Calculated properties

When Heusler Rh2CuSn [Fm-3m, No. 225] is calculated with r²SCAN, the bulk modulus K is 200 GPa. We ran r2SCAN+U on Sr7Cu8FeO16 [Fmm2, No. 42] and found that its mass per unit volume is 5.72 g/cc and its formation energy ΔEcp relative to the most competing phases is 80 meV atom⁻¹. We ran r²SCAN on the (100) surface of Ti4C3N [Pm-3m, No. 221] and found that its molecular NH3 adsorption energy (DFT, r2SCAN) is -0.69 eV. We ran r²SCAN on α-calcium zinc phosphate and found that its bulk modulus K is 68 GPa. We ran r²SCAN on the (001) surface of TaVW [Imma, No. 74] and found that its surface energy σ is 3.27 J m⁻². We ran r²SCAN on ordered In0.25Ga1.75Si2O7 [P1, No. 1] and found that its average volume per atom is 11.1 Å3/atom. When mercury(II) tungstate [C2/c, No. 15] is calculated with r2SCAN+rVV10, the depth of the in-gap state of the self-trapped hole is 0.79 eV, the EST (hole) is 0.06 eV and the energy level above the VBM of a hole self-trapped on O is 0.00 eV. We ran r²SCAN on the (110) surface of half-Heusler yttrium palladium bismuthide and found that its surface energy σ is 1.12 J m⁻². When Bi14WO24 [P1, No. 1] is calculated with HSE, the calculated energy gap is 3.80 eV. When Sc6Ru7Al16 [Fm-3m, No. 225] is calculated with GGA-PBEsol, the mass per unit volume is 5.06 g/cc, the formation energy ΔEcp relative to the most competing phases is 9 meV atom⁻¹ and the density of states at the Fermi energy is 0.61 per eV per atom. We ran HSE06+D3 on SbB31N32 [Imm2, No. 44] and found that its enthalpy of formation is -1.15 eV per atom. We ran r²SCAN on the (100) surface of Ca5Ge2As6 [Pbam, No. 55] and found that its surface energy σ is 0.54 J m⁻².